DFT results

tetragonal Ga₂AlBSb₄ (P4̄2m, tetragonal) by MS2 => theoretical minimum vertical band gap 0.535 eV
orthorhombic Sc₂AlN₃ (Pmmm, orthorhombic) by PET-OMat-S (machine-learned potential) (remark: without LO-TO splitting) => highest optical phonon frequency at Γ 720 1/cm
trigonal Ge₄S₂Se₅Te (P3m1, trigonal) by optB88-vdW => average DOS within approximately ±0.4 eV of the Fermi level 0.339 states/eV per atom
trigonal InGeCrF₆ (P3, trigonal), on the lattice of InSnCrF6 by TM => maximum atom-resolved spin moment 2.812 μB
ScLaAl2Si2 (P-3m1) by PET-OMAD-S (machine-learned potential) => modulus of rigidity (Hill average) 42.28 GPa, Young's modulus E in the Hill approximation 107.9 GPa, elastic constant C11 152.8 GPa, elastic constant C12 72.18 GPa, elastic constant C13 57.47 GPa, elastic constant C33 84.84 GPa
monoclinic CsKWO₂F₄ (Cm, monoclinic), -1.5% biaxial strain in the (001) plane by DFT-r2SCAN => total (electronic + ionic) dielectric constant 8.0
rhombohedral LuZnPO (R3̄m, rhombohedral) by DFT (LDA) => formation energy per atom -2.01 eV per atom
HgGa4As4S (R3m) by DFT-r2SCAN => wavenumber of the lowest-lying optical phonon at the Brillouin zone centre (negative if imaginary) 26.13 1/cm
GaGeSb2 (R-3m) by LAK => formation energy per atom 0.22 eV per atom
BaAg4As2 (R-3m) by DFT-PBEsol => formation energy per atom -0.34 eV per atom
rhombohedral Ni₃InSn₂ (R32, rhombohedral) by SevenNet-l3i5 (machine-learned potential) => modulus of rigidity (Hill average) 23.79 GPa, Young's modulus E in the Hill approximation 66.60 GPa, Γ-point frequency of the computational cell's topmost phonon branch 241.6 1/cm, ΔE_mix vs. P63/mmc NiSn and P63/mmc NiIn -3.703 meV per atom, Poisson's ratio (Hill) 0.400
BaAgGa3 (I-4m2) by DFT-r2SCAN => wavenumber of the lowest-lying optical phonon at the Brillouin zone centre (negative if imaginary) 53.78 1/cm